Mn<sub>3</sub>LiAsTe<sub>3</sub> in R3m by DFT-r2SCAN -> mass density 4.54 g/cm3, decomposition energy ΔE<sub>d</sub> (compound minus competing phases) 194 meV/atom, energy of cohesion 3.08 eV per atom, DOS(E<sub>F</sub>) 0.24 per eV per atom
Al4Rh2O9 in P63/mcm by DFT-r2SCAN -> phonon thermal conductivity κ<sub>ph</sub> in the direction where it is highest, from the Boltzmann equation with r2SCAN at room temperature 35.04 W/(m K)